Relaxed structures from a DFT study of a Si dangling bond (backed by three C) near the interface of nitrided SiO2 on the polar faces of 4H-SiC

They can include metastable forms and reference structures, such as a clean host or a free molecule. Learned potentials proposed many of the starting structures, and made any amorphous part.

A reaction's end (C83ClH2N13O62Si122), relaxed in HSE06:
283
Lattice="11.0972 0 0 -0.4268 11.089 0 -0.4669 -0.38 26.8402" pbc="T T T"
C 7.99 0.701 0.562
C 2.033 2.061 0.73
C 3.29 7.292 0.705
C 0.207 7.944 0.693
C 10.132 2.938 0.819
C 6.338 6.518 0.765
N 5.008 1.378 0.948
C 1.216 5.059 0.885
N 8.374 8.787 0.91
N 5.406 9.567 0.891
N 10.545 10.97 0.919
N 7.097 3.608 0.993
N 4.195 4.285 0.996
N 9.249 5.824 1.029
N 2.451 10.249 0.963
Si 9.732 1.133 1.327
Si 5.027 7.855 1.304
Si 1.993 8.55 1.347
Si 10.047 9.287 1.312
Si 7.104 10.008 1.275
Si 1.579 0.324 1.377
Si 6.683 1.903 1.369
Si 3.762 2.589 1.383
Si 0.768 3.332 1.442
Si 2.947 5.518 1.444
Si 8.047 7.077 1.421
Si 4.14 10.759 1.384
Si 8.777 4.136 1.45
Si 5.843 4.778 1.454
Si -0.16 6.25 1.484
C 9.683 1.134 3.228
C 4.992 7.775 3.214
C 1.991 8.498 3.242
C 10.125 9.239 3.222
C 7.128 10.031 3.2
C 1.578 0.38 3.263
C 6.71 1.857 3.257
C 3.713 2.593 3.275
C 0.746 3.334 3.307
C 8.831 4.089 3.314
C 5.856 4.83 3.317
C 2.882 5.566 3.309
C -0.121 6.289 3.333
C 7.977 7.058 3.293
C 4.141 10.735 3.267
Si 6.276 0.142 3.89
Si 3.286 0.871 3.903
Si 0.299 1.606 3.895
Si 8.407 2.354 3.901
Si 5.426 3.091 3.909
Si 2.453 3.831 3.924
Si 10.547 4.562 3.933
Si 7.556 5.33 3.933
Si 4.583 6.065 3.917
Si 1.59 6.788 3.919
Si 9.688 7.54 3.915
Si 6.697 8.3 3.871
Si 3.708 9.007 3.875
Si 0.721 9.74 3.883
Si 8.837 10.487 3.856
C 6.273 0.14 5.788
C 3.287 0.876 5.794
C 0.298 1.609 5.784
C 8.41 2.353 5.791
C 5.43 3.096 5.795
C 2.445 3.836 5.804
C 10.546 4.571 5.809
C 7.555 5.327 5.81
C 4.578 6.066 5.8
C 1.585 6.793 5.805
C 9.685 7.54 5.799
C 6.692 8.285 5.777
C 3.708 9.006 5.78
C 0.724 9.738 5.778
C 8.834 10.482 5.76
Si 1.578 0.372 6.4
Si 9.687 1.111 6.396
Si 6.704 1.862 6.419
Si 3.725 2.603 6.413
Si 0.734 3.337 6.411
Si 8.83 4.087 6.409
Si 5.849 4.826 6.424
Si 2.873 5.565 6.417
Si -0.131 6.307 6.412
Si 7.975 7.053 6.421
Si 4.991 7.787 6.42
Si 2.004 8.516 6.424
Si 10.114 9.261 6.413
Si 7.126 10.001 6.408
Si 4.138 10.731 6.414
C 1.579 0.368 8.279
C 9.686 1.107 8.273
C 6.702 1.867 8.306
C 3.729 2.608 8.29
C 0.732 3.34 8.29
C 8.823 4.094 8.28
C 5.843 4.825 8.31
C 2.874 5.565 8.293
C -0.139 6.313 8.288
C 7.976 7.049 8.312
C 4.988 7.781 8.31
C 2 8.516 8.319
C 10.114 9.264 8.306
C 7.123 9.999 8.301
C 4.135 10.731 8.309
Si -0.121 -0.102 8.933
Si 7.982 0.634 8.93
Si 4.993 1.371 8.936
Si 2.031 2.082 8.884
Si 10.088 2.842 8.861
Si 7.126 3.598 8.933
Si 4.14 4.331 8.947
Si 1.159 5.1 8.886
Si 9.262 5.81 8.932
Si 6.268 6.55 8.941
Si 0.286 8.026 8.949
Si 8.408 8.776 8.938
Si 5.415 9.5 8.941
Si 3.281 7.283 8.95
Si 2.425 10.24 8.951
C 2.04 2.071 10.743
C 10.079 2.841 10.707
C 1.159 5.114 10.745
C -0.115 -0.092 10.837
C 7.983 0.641 10.824
C 4.987 1.373 10.828
C 7.132 3.605 10.825
C 9.264 5.809 10.835
C 6.268 6.55 10.836
C 8.407 8.785 10.831
C 5.407 9.49 10.839
C 4.141 4.335 10.854
C 3.268 7.275 10.852
C 0.27 8.023 10.855
C 2.417 10.234 10.86
Si 0.726 3.34 11.135
Si 9.704 1.151 11.429
Si 6.694 1.881 11.434
Si 8.86 4.069 11.432
Si 7.981 7.055 11.436
Si 7.113 10.009 11.441
Si 1.584 0.4 11.499
Si 3.698 2.606 11.457
Si 5.86 4.828 11.477
Si 2.837 5.546 11.485
Si -0.126 6.282 11.486
Si 4.972 7.756 11.474
Si 1.975 8.501 11.479
Si 10.111 9.286 11.474
Si 4.133 10.733 11.455
C 0.728 3.334 12.858
C 9.72 1.179 13.324
C 6.678 1.895 13.3
C 8.898 4.057 13.344
C 7.982 7.072 13.313
C 7.101 10.019 13.329
C 4.13 10.721 13.343
C 3.681 2.62 13.364
C 5.901 4.839 13.393
C 2.816 5.508 13.419
C -0.136 6.257 13.436
C 4.95 7.726 13.389
C 1.955 8.49 13.361
C 10.102 9.316 13.384
C 1.585 0.422 13.486
Si 6.246 0.176 13.938
Si 0.353 1.846 13.882
Si 8.401 2.366 13.918
Si 2.203 3.741 13.875
Si -0.378 4.386 13.888
Si 7.662 5.333 13.927
Si 6.667 8.282 13.914
Si 3.668 8.994 13.915
Si 8.799 10.565 13.937
Si 3.328 0.896 13.999
Si 5.414 3.135 13.986
Si 9.673 7.586 13.962
Si 4.542 5.963 14.052
Si 1.561 6.74 14.078
Si 0.708 9.748 14.065
C 0.729 3.301 15.171
O 7.994 5.429 15.532
O 3.453 8.971 15.531
O 3.636 0.981 15.621
O 8.387 2.207 15.557
O 8.556 10.768 15.567
N 6.298 0.445 15.674
N 5.365 3.115 15.745
O 4.521 5.663 15.688
N 9.53 7.751 15.675
N 0.722 9.434 15.809
N 1.639 6.808 15.856
Cl 6.484 8.349 15.953
Si 7.918 0.772 16.183
Si 5.051 1.48 16.283
H 0.712 3.272 16.258
Si 2.118 8.454 16.282
Si 9.021 6.291 16.436
Si 5.008 4.5 16.732
O 10.401 5.428 16.687
Si -0.617 8.766 16.699
Si 0.632 6.259 17.176
O 6.13 5.174 17.698
O 0.043 7.681 17.723
O 7.907 0.863 17.764
O 3.93 3.933 17.846
O 8.292 6.68 17.795
O 2.578 8.465 17.807
O 9.773 9.678 17.831
O 4.904 1.521 17.899
Si 6.916 6.303 18.54
O 1.176 5.66 18.606
O 0.315 0.629 18.809
Si 4.006 2.587 18.758
O 6.024 7.636 18.753
O 2.526 1.986 18.974
Si 10.031 10.466 19.213
Si 7.636 0.372 19.268
O 6.062 10.31 19.329
Si 2.483 8.854 19.355
O 2.108 10.424 19.425
Si 1.738 0.736 19.578
O 9.027 -0.232 19.776
Si 5.562 8.814 19.759
O 7.456 5.74 19.947
Si 0.698 6.373 20.025
O 3.969 8.744 19.961
O 7.422 1.714 20.138
O 10.161 6.189 20.132
O 1.444 7.834 20.08
O 4.634 2.784 20.225
O -0.367 9.818 20.564
Si 8.829 5.483 20.764
O 8.957 3.858 20.884
O 1.402 0.881 21.169
O 6.204 8.446 21.184
Si 7.93 2.685 21.342
O 1.21 5.667 21.396
Si 5.141 2.604 21.744
Si 0.213 10.685 21.832
O 6.561 3.369 21.895
O 5.451 1.067 22.175
O 8.581 6.11 22.224
O 7.629 10.394 22.164
O 8.646 1.812 22.506
Si 6.622 9.197 22.53
O 10.534 0.041 22.788
O 4.006 3.113 22.759
O 1.275 9.931 22.797
Si 8.977 0.312 23.012
Si 1.305 5.776 22.999
O 5.352 9.82 23.298
O 1.853 4.364 23.527
Si 7.744 6.59 23.497
O 2.345 6.917 23.461
O 7.357 8.142 23.459
Si 5.298 0.242 23.558
O 6.409 5.695 23.687
O -0.081 6.104 23.753
O 3.738 0.217 23.886
Si 3.199 3.658 24.035
Si 2.045 10.364 24.161
O 8.615 0.004 24.576
O 4.59 7.314 24.684
O 6.146 0.883 24.8
O 4.205 4.68 24.78
Si 5.299 5.863 24.836
O 8.652 6.519 24.811
Si 2.996 7.525 24.797
O 2.567 9.056 24.927
O 1.522 0.14 25.133
O 2.653 2.541 25.072
Si 10.139 6.041 25.109
O -0.042 2.162 25.231
O 8.288 2.358 25.366
Si 7.609 0.864 25.526
O 9.991 4.465 25.49
Si 1.436 1.657 25.692
Si 9.746 2.907 25.843
O 2.55 6.719 26.141
O -0.291 7.137 26.141
O 6.108 5.876 26.226
H 0.789 4.682 26.636
